formula  space group  system  method  remark  result  experiment
ordered Sr0.5Ca0.5CuAs  P-3m1, No. 164  (11-20) facet, 8.3 Å film  r²SCAN  -  specific surface energy 1.01 J/m^2  -
Sn3Ge2  Cm  In substituting for Sn (site 6 of 6), 1 in 18  r²SCAN  -  a-axis lattice constant 10.92 angstrom; b-axis lattice constant 5.483 angstrom; c-axis lattice parameter 8.370 angstrom; mean dopant–neighbour distance over the 8 closest atoms 3.144 angstrom; atomic volume change ΔΩ/Ω_0 -0.080 %  -
ordered Mg0.5Hg0.5I  R-3m, No. 166  -  AM05  doubtful: it includes the strain energy of another functional's geometry  E_form -0.74 eV/atom  -
La4Zn3Si5  P-6m2, No. 187  -  r2SCAN+SOC  -  average DOS within approximately ±0.4 eV of the Fermi level 0.433 states/eV per atom  -
Ba2Ag3Se2S2  I4/mmm, No. 139  -  r²SCAN  without LO-TO splitting  highest optical phonon frequency at Γ 366 cm^-1  -
YRhPdIn  F-43m, No. 216  (110) facet, 9.4 Å film  r²SCAN  -  specific surface energy 1.07 J/m^2  -
HfMnIr2  Pmmm, No. 47  neutral iridium antisite on the manganese site, 32-atom cell  r²SCAN  -  average DOS within approximately ±0.4 eV of the Fermi level 0.391 states/eV per atom; spin polarisation of the electronic states near the Fermi level 2.90 %; total spin magnetic moment of the cell 3.662 μ_B; maximum spin magnetic moment on a single atom 3.962 μ_B  -
MgGa  Cmcm  -  r²SCAN  -  E_form -0.18 eV/atom  MgGa (I41/a): formation enthalpy = -21.07 kJ/mol (derived from measured fusion and liquid mixing enthalpies, fusion and mixing calorimetry)
Ba2CoN2  I4/mmm  (001) surface, 6.3 Å film  GGA-PBEsol  -  specific surface energy 0.46 J/m^2  -
ordered Ti2Mo0.5W0.5P2  P4/m, No. 83  -  DFT-LDA  -  volume per atom 13.6 Å^3/atom  -
PbTe2  Pnnm  -  HISS+SOC  doubtful: the gap is so narrow that the bands may be crossed or inverted  calculated lowest direct bandgap 0.133 eV  -
Lu2Si2O7  P4_32_12, No. 96  -  GGA-PBEsol  -  E_form -3.27 eV/atom  -